| compound | space group | case | functional | result |
|---|---|---|---|---|
| CsTa2S4 | Pmmn, no. 59 | - | r²SCAN | net magnetic moment μ 0.00 μB/atom |
| ordered Hg0.5Zn0.5Se | I-42d, no. 122 | - | HSE | calculated E_gap 1.00 eV |
| CdZnBe2Te4 | Pc, no. 7 | - | HSE | calculated E_gap 2.76 eV |
| PbCu7W8O32 | C2 | - | r2SCAN+U | theoretical density 8.02 g/cm3; energy relative to competing phases 35 meV/atom |
| Zn2Be4SeS5 | Cm | - | r2SCAN+rVV10 | E_form -1.09 eV per atom |
| Cu3VO4 | I-42m, no. 121 | - | HSE06+D3 | net magnetic moment μ 0.00 μB/atom |
| Mn7Ni5Al4 | P-43m, no. 215 | neutral Mn vacancy, Mn-rich | r²SCAN | energy of formation 0.29 eV |
| Fr2O | P-3m1, no. 164 | - | r2SCAN+rVV10 | volume per atom 34.8 Å^3/atom |